MnCr2S4 (Fd-3m): calculated and measured properties

Lattice constant a: calculated: PBEsol 9.859 Å | expt.: 10.06 Å (spinel); 10.05 Å (spinel structure); 10.07 Å (spinel)